compound & case & theory & remark & shortest bond length I-Ir (to the surface) [Å] & longest bond length I-Ir (to the surface) [Å] & height above the adsorbate-free surface's top heavy atom [Å] \\
\hline
O-covered Ir(111) (0.25 ML, fcc sites, 2×2) & I atom (bonded to 3 Ir of the surface) of reacted TiI4 (split into I3Ti (on Ir and O) and I (on Ir)), coverage 0.98 per nm² & r2SCAN+rVV10 & other products may be lower & 2.69 & 2.73 & 1.0 \\